Calculated properties

| Formula | Space group | System | Method | Remark | Result |
|---|---|---|---|---|---|
| m-HfO2 | - | Mg-on-Hf substitution neighboring a Ti-on-Hf substitution, q = -2 | r²SCAN | such values missed their lab check | defect-induced change in the 1s binding energy of one oxygen atom 0.6 Å from the center of the defect (initial-state model, relative to the perfect crystal) -0.19 eV; defect-induced change in the 1s binding energy of one oxygen atom 2.3 Å from the center of the defect (initial-state model, relative to the perfect crystal) -0.17 eV; O 1s binding energy shift from the defect-free crystal in the initial-state approximation, for one atom 2.4 Å from the defect centre (lower value of 2 site types at this distance) -0.81 eV; initial-state chemical shift of the oxygen 1s binding energy, referenced to the perfect lattice, for the atom with the higher value of 2 distinct kinds lying 2.4 Å from the centre of the defect -0.15 eV; initial-state ΔBE(O 1s) w.r.t. perfect crystal (one atom at r = 2.9 Å from defect center, 3rd highest value of 3 site types at this r) -0.95 eV; initial-state O 1s core-level binding energy shift relative to the pristine crystal for an atom 2.9 Å from the defect center (2nd highest value among 3 inequivalent site types at that distance) -0.83 eV |
| NbSi2 | #180 | interstitial Mn (Mn_i) diffusion | optB86b-vdW on r2SCAN geometries | - | Mn magnetic moment at the saddle point 0 μB |
| Ru | #225 | Cr_Ru at the ISF on the (111) plane | r²SCAN | this method missed its lab check | change in fault energy per 1% of sites, estimated for a dilute random solid solution 0.4 mJ/m² |
| NbN | #187 | vacancy-mediated In diffusion, substitutional on the Nb site, paired with V_Nb | optB86b-vdW on r2SCAN geometries | not checked against measurements | solute–vacancy binding energy (positive = attractive) 0.46 eV |
| Ru2Al3 | #139 | randomly distributed Ru_Al substitutional defects, 12.0 per 100 lattice sites, i.e. 20% of the Al sublattice, ferromagnetic initialization | LDA on PBEsol geometries | a cell changed shape, which a film might not allow | Fermi-level DOS per atom 0.54 states/(eV atom) |
| the gas-phase dissociative electron attachment e⁻ + ScCl2(NEt2) → ScCl(NEt2) + Cl⁻ | - | - | CCSD(T)//ωB97X-D3(BJ) | not checked against measurements | thermochemical threshold at 0 K 1.93 eV |
| clean a-InGaZnO4 slab | - | In atom (bonded to O of the surface) of adsorbed InCp (with a ligand detached from its metal), surface coverage 0.86 nm⁻² | r2SCAN on r2SCAN+rVV10 geometries | one small patch, and a learned potential made the glass; partly dissociated, with a bond stretched by over 18% | initial-state Bader charge of In (no core hole) 0.81 e; In Bader charge (core-hole state, incl. hole charge) 1.44 e; core-hole-induced increase in the adsorbate's Bader electron count (overestimates CT) 0.31 |
| zircon-type ZrSiO4 | - | Al-on-Si substitution, charge +1, spin 1, about C2 symmetry, nucleus: Zr with 8 O at 2.06 to 2.30 Å, 2.22 Å from the atom with the most spin, mean of 2 alike | r2SCAN on HSE06 geometries | a lower, rearranged state exists; the sign means little, as η is near 1 | ⁹¹Zr nuclear quadrupole coupling constant (NQCC) -17.8 MHz |
| O-covered Ir(111) at a coverage of 1.3 O atoms/nm², starting from the clean surface | - | reaction O(g) → O(surface), cell area 0.76 nm² | r2SCAN+rVV10 | this method missed its lab check | average ΔE of reaction over the coverage range from zero to the present coverage -4.83 eV |
| amorphous indium-zinc oxide (5:1 In:Zn) | - | O atom (neighbours In at 2.09 Å (which has 5 O), In at 2.11 Å (5 O), In at 2.35 Å (6 O), In at 2.39 Å (6 O)), no defects, quench #2, broadening = 1 eV, energy calibrated to expt. ZnO peak | r2SCAN with a full core hole | such values missed their lab check; a learned potential made the glass | O K-edge absorption onset at a cross section of 0.25 Mb 531.72 eV; O K-edge XAS centroid (528–548 eV) 537.99 eV; O K-edge XAS peak position (1st of 2 peaks) 533.4 eV; O K-edge absorption peak energy (2nd of 2 peaks) 536.3 eV |
| In-Ga-Zn oxide (amorphous, 2:1:3 metal atomic ratio) | - | O atom (neighbours Zn at 1.96 Å (which has 4 O), Zn at 1.98 Å (4 O), In at 2.08 Å (5 O), In at 2.51 Å (6 O)), no defects, quench #2, broadening = 1 eV, energy calibrated to expt. ZnO peak | r2SCAN with half a core hole | such values missed their lab check; a learned potential made the glass | O K-edge absorption onset at a cross section of 0.25 Mb 531.31 eV; O K-edge XAS centroid (528–548 eV) 538.47 eV; O K-edge XAS peak position (1st of 4 peaks) 533.7 eV; O K-edge absorption peak energy (2nd of 4 peaks) 536.1 eV; energy of the 3rd of 4 peaks in the O K-edge XAS spectrum 538.6 eV; X-ray absorption peak energy E_p (O K edge, 4th of 4 peaks) 546.2 eV |
| the reaction Al(CH3)2ClF* → Al(CH3)ClF* + CH3* on Al/Ru-terminated RuAl(110) | - | - | rev-vdW-DF2 | this method missed its lab check; an adsorbate has partly split; the barrier may be too low, as DFT didn't follow the whole path | forward barrier E_a,fwd, referenced to the adsorbed reactant 0.23 eV |